| crystal | symmetry | functional | result |
|---|---|---|---|
| Al6 Cr1 O24 Si1 V4 | P1, No. 1 | r2SCAN | volume 12 Å³/atom |
| Rb2S2 | P-62m | r2SCAN+rVV10 | bulk modulus 20 GPa |